* bare Ta(110), Mo atom (bonded to 5 Cl, and to 4 Ta of the surface) of intact adsorbed MoCl5, coverage 0.81 per nm²: PBEsol ΔSCF on r2SCAN+rVV10 geometries (remark: not checked against measurements; at best metastable, as a reacted form is lower; less sure for a transition metal in a compound) core-level Mo 3d5/2 binding-energy shift (relative to Mo bonded to 6 C in gaseous hexacarbonylmolybdenum, after adding the adsorbate-free surface's work function) -2.24 eV
* gaseous SiH3(CF3), name: (trifluoromethyl)silane: G0W0@ωB97X-D3(BJ)//ωB97X-D3(BJ) (remark: not checked against measurements) binding energy of occupied level 8 (counted from the highest, with levels of like energy grouped) 20.5 eV, binding energy of occupied level 9 (counted from the highest, with levels of like energy grouped) 23.5 eV, binding energy of occupied level 10 (counted from the highest, with levels of like energy grouped) 38.0 eV, binding energy of occupied level 11 (counted from the highest, with levels of like energy grouped) 40.6 eV
* HfZrO4 (Pc), C on O's site next to Sc on Hf's site, polar orthorhombic phase, Hf and Zr in alternate (001) planes, charge -1, at a 3-fold site of O, C1 symmetry: r2SCAN bond length C-O (at the defect) 1.523 Å, net spin moment 0 μB
* a-InZnO (In:Zn = 1:5), O atom (bonded to 4 Zn; 2.82 Å from the defect) at an O vacancy holding two H (charge +2; as one H on metal and a hydroxyl; the missing O was bonded to 4 Zn; nearest metals Zn at 1.7 Å, Zn at 2.0 Å, Zn at 2.2 Å, Zn at 2.6 Å and In at 3.1 Å): HSE06 on r2SCAN geometries (remark: such values missed their lab check; a learned potential made the glass; includes a lasting rearrangement of the glass) quadrupole coupling C_Q of ¹⁷O -2.62 MHz
* clean (110) surface of copper, band of the antisymmetric Si-C stretch of CH3 bonded to Si (mixed with the rock of CH3 bonded to Si; one mode per cell) at the reacting site after the step SiMe3(NMe2) → SiMe3* + NMe2*, supercell cross-section 1.1 nm²: r2SCAN+rVV10 (remark: not checked against measurements; the product may have lower forms) infrared intensity (per cell, field normal to the surface) 0.6 km/mol
* β-ZrF4(100) slab with one ZrF4 unit added, reaction ZrBr3* + F* + HBr(g) → ZrBr4* + HF(g) at the added Zr atom (originally bonded to 6 F), 1.54 nm^2 surface supercell: RPBE//r2SCAN+rVV10 (remark: not checked against measurements; a state may be metastable) reaction energy of the ligand's uptake 0.07 eV
* A-type lanthanum(III) oxide, substitutional cobalt impurity at the lanthanum site, charge +2, spin 3, about Cs symmetry, nucleus: La with 7 O at 2.32 to 2.77 Å, 3.38 Å from the atom with the most spin, mean of 2 alike: HSE06 (remark: a lower, rearranged state exists) net spin on the atom (in its Voronoi cell) -0.001 electrons, net s spin on the atom (in its PAW sphere) 0.001 electrons, net p spin on the atom (in its PAW sphere) 0.003 electrons, net d spin on the atom (in its PAW sphere) -0.004 electrons
* monoclinic zirconium oxide, yttrium–lanthanum complex (Y_Zr–La_Zr), charge -1, spin 1/2, about C1 symmetry, nucleus: Zr with 7 O at 2.02 to 2.37 Å, 2.08 Å from the atom with the most spin: r2SCAN on HSE06 geometries (remark: this charge is never the stable one; the isotropic part is numerically unsure by about 3 MHz; the isotropic part lacks core polarization; in a test radical the isotropic part was over 25% off the all-electron value) isotropic ⁹¹Zr hyperfine coupling a 12.4 MHz
* rhombohedral lanthanum aluminum oxide (R-3c), vacancy–nitrogen complex (Va_O–N_O), charge +3, C1 symmetry, atom: the defect's N, with 1 O, 2 Al and 4 La as neighbours: r2SCAN on-site force constant (stiffest axis, with all other atoms held) 21.4 eV/Å², on-site force constant (middle axis, with all other atoms held) 12.2 eV/Å², on-site force constant (softest axis, with all other atoms held) 4.45 eV/Å²
* beta-gallia (C2/m), iron–fluorine complex (Fe_Ga–F_O), charge 0, spin 2, on the O site with 3 Ga at a mean 1.91 Å and the Ga site with 6 O at a mean 2.00 Å, about C1 symmetry: r2SCAN on HSE06 geometries net spin on all the F atoms 0.03 electrons, net spin on all the Fe atoms 3.65 electrons, net spin on all the Ga atoms 0.02 electrons, net spin on all the O atoms 0.30 electrons
* a-InGaZnO (In:Ga:Zn = 1:4:1), Zn atom (bonded to 5 O; to 4 O without the defect; 3.07 Å from the defect) at interstitial H (charge -1; as a hydroxyl; nearest metals Ga at 2.4 Å, Ga at 2.6 Å, Zn at 2.7 Å, Ga at 2.8 Å and In at 3.0 Å): HSE06 on r2SCAN geometries (remark: such values missed their lab check; a learned potential made the glass; it may ionize in a larger cell; metals trap two of the electrons, and in HSE06 such forms are almost never as stable as charge +1) quadrupole coupling C_Q of ⁶⁷Zn 39.4 MHz
* bare Co(0001), C atom (bonded to 2 H, C and Ga; C-C 1.53 Å, C-Ga 2.05 Å; one of 2 alike) of intact adsorbed GaEt3, coverage 1.19 per nm²: r2SCAN on r2SCAN+rVV10 geometries (remark: at best metastable, as a reacted form is lower) Bader charge of C (ground state) -0.40 e, Bader charge of C (with the core hole, counting its charge) -1.17 e, adsorbate's gain of Bader electrons with the core hole (which overstates the charge transfer) 0.58
* single F atom inserted into amorphous Ta75Si25, before zero-point correction, for one supercell, atom in its lowest-energy position 2.09 Å, 2.17 Å, 2.21 Å and 2.22 Å from four nearby Ta atoms: RPBE on rescaled r2SCAN geometries (remark: not checked against measurements; a learned potential made the glass) solution energy at the most stable site (per atom, from F2 gas) -1.66 eV
* the reaction SiF2I2* → SiF2I* + I* on Ni/Si-terminated NiSi(010) (axes b < a < c): harmonic transition-state theory on rev-vdW-DF2 (remark: this method missed its lab check on barriers) log10 of the forward rate constant in s⁻¹ (200 °C) 11.3, log10 of the forward rate constant in s⁻¹ (300 °C) 11.5, log10 of the forward rate constant in s⁻¹ (400 °C) 11.6, log10 of the backward rate constant in s⁻¹ (300 °C, per site at unit coverages) -1.2, log10 of the reaction probability per collision from the gas (300 °C) -0.4
* pristine GaP(110) surface, etch step *Ga + *PH2 + HBr(g) → *Ga-Br + PH3(g) (HBr turning PH2 into PH3; once the site has reacted with 2 HBr), 1.25 nm^2 surface supercell: HSE06-D3(BJ)//r2SCAN+rVV10 (remark: not checked against measurements; a higher saddle may lie on the way; the saddle covers only a later part of the step; the saddle covers only part of the step) reverse barrier (from the adsorbed products) 0.73 eV
* threefold-coordinated Ge atom with one dangling bond and three Ge neighbours, near the interface between Al2O3 and Ge(001), 0.7 Å into the Ge from interface 1, the upper (001) face of Ge against Al2O3, total charge 0, reaction: Ge-H + H′2 → Ge-H′ + HH′: RPBE (remark: one path at one site in one model; an end point may not be fully relaxed; the path dips below its start; not checked against measurements) energy of the initial state relative to the neutral passivated site alone and H2 in the gas 0.45 eV
* Ir (Fm-3m), step along [001] on the (110) surface, unreconstructed, one layer high, from the vicinal (650) surface with terraces 14.9 Å wide: PBEsol (remark: rough, as it depends on the slab's thickness; such dipoles came out smaller than the few measured ones) step dipole moment per period (positive if it lowers the work function) 0.022 D
* a-InGaO (In:Ga = 1:5), O atom (bonded to 1 In and 2 Ga; 3.25 Å from the defect) at interstitial H (charge +1; as a hydroxyl; nearest metals Ga at 2.3 Å, Ga at 2.5 Å, In at 2.8 Å, Ga at 2.8 Å and In at 3.3 Å): HSE06 on r2SCAN geometries (remark: such values missed their lab check; a learned potential made the glass; includes a lasting rearrangement of the glass) quadrupole coupling C_Q of ¹⁷O 4.62 MHz
* aluminium nitride (AlN) (P63mc), cleavage fracture on a (10-10) plane decorated with Se_N substitutional defects, hexagonal wurtzite, selenium sheet concentration 1.62 atoms per nm² or 1 for every 4 primitive 2D cells, uncharged cell, split between atomic planes spaced 1.79 Å, each surface exposing both Al and N: r2SCAN rigid separation energy (at a rigid opening of 0.25 Å) 0.525 J/m², rigid separation energy (at a rigid opening of 0.45 Å) 1.284 J/m², rigid separation energy (at a rigid opening of 0.65 Å) 2.059 J/m², rigid separation energy (at a rigid opening of 0.9 Å) 2.895 J/m², rigid separation energy (at a rigid opening of 1.4 Å) 3.989 J/m², rigid separation energy (at a rigid opening of 2.2 Å) 4.663 J/m²
* monoclinic arsenic(III) selenide, substitutional bismuth impurity at the arsenic site, Wyckoff site 4e with 3 Se neighbors at an average distance of 2.43 Å, under the growth conditions most favorable to the defect, Δμ_Bi = -0.75 eV and Δμ_As = 0 eV relative to the elemental phases: r2SCAN+rVV10 with HSE06 band edges (remark: not converged with the cell's size; the defect may not keep this charge in a larger cell; not checked against measurements) formation energy with Fermi level at valence band top (charge -2) 4.64 eV
* amorphous In-Ga-Zn oxide (In:Ga:Zn = 1:1:4), In atom (bonded to 5 O; 3.47 Å from the defect) at interstitial H (charge +1; as a hydroxyl; nearest metals Zn at 2.3 Å, Ga at 2.6 Å, Ga at 2.7 Å, In at 2.9 Å and Zn at 2.9 Å): HSE06 on r2SCAN geometries (remark: such values missed their lab check, which had only other elements; a learned potential made the glass; the sign means little, as η is near 1) quadrupole coupling C_Q of ¹¹⁵In 106 MHz
* amorphous In3GaZn2O8 with an amorphous Al2O3 overlayer, Al atom (bonded to 5 O at 1.80 to 2.01 Å; 3.2 Å from the defect's centre; 1.8 Å into the amorphous Al2O3 from the interface) at an O vacancy (charge +2; 2.1 Å into the amorphous Al2O3 from the interface) in a stack: HSE06 ΔSCF (remark: atoms' shifts narrowly missed their lab check; one small model of the interface; includes a wider rearrangement of the stack; atoms move off their sites; the frozen core made Al's shifts 12% off in test molecules) core-level Al 2p binding-energy shift (relative to the mean line inside the amorphous Al2O3 without the defect) 0.68 eV
* B-niobia, substitutional rhenium impurity at the niobium site, optimal growth conditions for doping, Re at -0.71 eV and Nb at -4.83 eV on a chemical-potential scale where the pure elements are 0: r2SCAN with HSE06 band edges (remark: not checked against measurements) formation energy with Fermi level at valence band top (charge +2) -4.91 eV, formation energy with Fermi level at valence band top (charge +1) -2.25 eV, formation energy with Fermi level at valence band top (charge 0) 0.69 eV, formation energy with Fermi level at valence band top (charge -1) 3.73 eV, formation energy with Fermi level in mid gap -0.85 eV
* a-Al2O3 (7.2 OH/nm²), C atom (bonded to 2 H, O and C; one of 4 alike) of intact adsorbed Si(OEt)4, adsorption density 0.45 nm⁻²: r2SCAN on r2SCAN+rVV10 geometries (remark: one small patch, and a learned potential made the glass; the surface is metastable, as it has a lower form) Bader charge of C (ground state) 0.47 e, Bader charge of C (with the core hole, counting its charge) -0.64 e, adsorbate's gain of Bader electrons with the core hole (which overstates the charge transfer) 0.09, range of the initial-state C 1s shifts over the like atoms (highest less lowest) 0.46 eV
* tungsten silicide (WSi2) (I4/mmm), substitutional germanium impurity at the tungsten site: r2SCAN (remark: not checked against measurements; may not be converged with the cell's size) solution energy (against bulk Ge and bulk W) 6.03 eV
* the reaction CH3NCCH2* → CH2CNCH2* + H* on Al/Cu-terminated η2-CuAl(001) (axes b < c < a): harmonic transition-state theory on optB88-vdW//rev-vdW-DF2 (remark: the same calculation in rev-vdW-DF2 missed its lab check on barriers; the barrier may be too low, as DFT didn't follow the whole path) log10 of the forward rate constant in s⁻¹ (200 °C) -2.0, log10 of the forward rate constant in s⁻¹ (300 °C) 0.6, log10 of the forward rate constant in s⁻¹ (400 °C) 2.4, log10 of the backward rate constant in s⁻¹ (300 °C, per site at unit coverages) 4.6, log10 of the reaction probability per collision from the gas (300 °C) 0.0
* HF cleavage of the Si-O bond of Si(CH2CH2CF3)(CH3)2-OSiH3, a cluster model of a silylated oxide or low-k film, in water, plus 3 explicit H2O, etchant conc. 1 M, proceeding associatively: ωB97M-V/SMD//B3LYP-D4 (remark: this method missed its lab check) gas-phase electronic part of the Gibbs energy barrier at 25 °C 80.1 kJ/mol, continuum solvation part of the Gibbs energy barrier at 25 °C -40.2 kJ/mol, zero-point part of the Gibbs energy barrier at 25 °C 10.0 kJ/mol, thermal enthalpy part of the Gibbs energy barrier at 25 °C -1.0 kJ/mol, entropic (-TΔS) part of the Gibbs energy barrier at 25 °C 57.4 kJ/mol
* zircon (ZrSiO4), hydrogen–vacancy complex (H_i–Va_Si), charge -3, atom: Zr with 8 O at 1.92 to 2.38 Å, 3.5 Å from the defect: r2SCAN ΔSCF (remark: such values missed their lab check, which had only other elements) core-level Zr 3d binding-energy shift (relative to the perfect crystal) -1.53 eV, initial-state part of the Zr 3d shift (relative to the perfect crystal) -1.54 eV, final-state (screening) part of the Zr 3d shift (relative to the perfect crystal) 0.01 eV
* second intermediate in the aqueous cleavage of the Si-O bond of SiH(OSiH3)2-OSiH3 (a cluster model of hydrogen silsesquioxane) by HF2⁻, 3 further explicit waters, etchant at 1 mol/L, associative path; at this point: adduct: ωB97M-V/SMD//B3LYP-D4 Si-O Wiberg bond order (bond to the leaving group) 0.68, intrinsic atomic orbital charge on the central Si 1.67 e, intrinsic atomic orbital charge on the leaving O -1.00 e, Si-F Wiberg bond order (new bond) 0.48
* gaseous Zr(OMe)2, name: dimethoxozirconium: binary-encounter-Bethe (BEB) theory on G0W0 levels//ωB97X-D3(BJ) (remark: not checked against measurements; a ground state's spin is unsure; spin-contaminated) electron-impact ionization rate coefficient (Maxwellian electrons, kT = 2 eV) 2.6e-15 m³/s, electron-impact ionization rate coefficient (Maxwellian electrons, kT = 3 eV) 1e-14 m³/s, electron-impact ionization rate coefficient (Maxwellian electrons, kT = 5 eV) 3.9e-14 m³/s, electron-impact ionization rate coefficient (Maxwellian electrons, kT = 10 eV) 1.4e-13 m³/s
* monolayer of MoS2, then modified (S replaced by F: 2.9 per nm²), recoil ejection of MoF from the surface, kick along the outward normal to the group MoF as a whole with ligands that it shared with its neighbours, which has 5 Mo-S and 1 F-Mo bonds to the surface and whose Mo lies 1.53 Å below the highest atom, 1.40 nm² cell at 0 K: r2SCAN+rVV10 on r2SCAN geometries (remark: not checked against measurements) frozen-atom removal energy (to take neutral MoF far away with every atom frozen) 11.52 eV
* m-hafnium dioxide, tin–niobium complex (Sn_Hf–Nb_Hf), charge 0, spin 1/2, about C1 symmetry, nucleus: Nb with 7 O at 1.98 to 2.27 Å, part of the defect and with the most spin: PBEsol on HSE06 geometries (remark: not checked against measurements) quadrupole coupling eQVzz/h of ⁹³Nb 103 MHz